With GGA-PBE, we obtain for rhombohedral Hf2Nb3 [R-3m, No. 166] a mass density of 10.73 g/cm3, an energy relative to the most stable decomposition products of 88 meV/atom, a cohesive energy Ec of 6.67 eV atom⁻¹ and a DOS at EF of 1.45 per eV per atom. Calculations on monoclinic SnTaN3 [Cc, No. 9] with r²SCAN yield a mass density of 6.02 g/cm3, an energy relative to the most stable decomposition products of 337 meV/atom and a cohesive energy Ec of 5.46 eV atom⁻¹.